Simulation summary

Calculations on a vanadium-for-palladium substitution in PdAl (P213) (12.5% V) with MS0 yield a density of states within about 0.4 eV of the Fermi level of 0.298 states/eV per atom, a spin polarisation near the Fermi level of 11.18 %, a net spin moment of the cell of 3.328 μB and a largest spin moment on one atom of 2.405 μB.
Calculations on a neutral Y vacancy in YRh3Cu2 (P6/mmm) (36-atom cell, from the pure elements) with r2SCAN+rVV10 (remark: doubtful: it includes the strain energy of another functional's geometry) yield a formation energy of 5.9 eV.
Calculations on a beryllium-for-gallium substitution (next to 3 As and 1 P) in Ga8PAs7 (I-42m) (1 in 16) with PET-OMAD-S (machine-learned potential) yield a substitution energy of 0.4 eV.
With DFT (PBEsol), we obtain for Y8SbTe4Se3 (R-3m) a density of states within about 0.4 eV of the Fermi level of 0.442 states/eV per atom.
Calculations on the (100) surface plane of Y2Te3 (Fddd) (8.6 Å film) with DFT (PBEsol) yield a surface energy of 0.7 J/m2.
With r2SCAN meta-GGA, we obtain for a beryllium-for-aluminum substitution in V3Al (Pm-3n) (1 in 8) a lattice constant a of 4.759 Å, a mean distance from the doped site to its 12 nearest neighbours of 2.576 Å and a change in volume per atom of -1.435 %.
Calculations on the (100) surface plane of Cs2Tl3Cl5 (C2/m) (6.7 Å film) with DFT (PBEsol) yield an ionization potential of 5.2 eV.
Calculations on a silicon-for-lithium substitution in LiLa2FeO6 (R-3) (1 in 4) with r2SCAN meta-GGA (remark: not the ground state) yield a lattice constant a of 5.468 Å, a lattice constant c of 13.15 Å, a mean distance from the doped site to its 6 nearest neighbours of 1.796 Å and a change in volume per atom of 1.221 %.
With r2SCAN+SOC, we obtain for a neutral iridium interstitial in Ca3Ir2Ga (R-3c) (24-atom cell, from the pure elements) (remark: doubtful: it includes the strain energy of another functional's geometry) a formation energy of 0.0 eV.
With DFT-LDA, we obtain for the (100) surface plane of Mn2Ga5 (P4/mbm) (13.0 Å film) a magnetic moment of 0.6 μB/atom.
Calculations on BiSb3P4S4 (P1) with MACE-MPA-0+D3(BJ) (machine-learned potential) (remark: doubtful: it relaxed to a cell whose proportions differ from the given one's by over 8%) yield a formation energy of -0.1 eV/atom.
With DFT (PBEsol), we obtain for the (001) surface plane of NiV2O6 (C2/c) (8.0 Å film) a largest spin moment on one atom of 1.494 μB.
Calculations on a neutral Ag interstitial in KAgCl3 (C2/c) (30-atom cell) with vdW-DF (remark: doubtful) yield a net spin moment of the cell of 0.005 μB and a largest spin moment on one atom of 0.002 μB.
Calculations on TaSi2C3 (I-4m2) with r2SCAN meta-GGA yield a density of states within about 0.4 eV of the Fermi level of 0.376 states/eV per atom.
With GAM, we obtain for Sc8Sn3Bi (I4mm) (remark: doubtful: it includes the strain energy of another functional's geometry) a formation energy of -0.3 eV/atom.
With B3LYP, we obtain for CsRbAu2O2 (Immm) a shear modulus (Hill average) of 9.15 GPa, a Young's modulus (Hill average) of 24.32 GPa, a highest zone-centre vibration of the computed cell of 518.8 cm⁻¹, a Poisson's ratio (Hill average) of 0.329, a longitudinal speed of sound in a polycrystal of 2.358 km/s and a transverse speed of sound in a polycrystal of 1.191 km/s.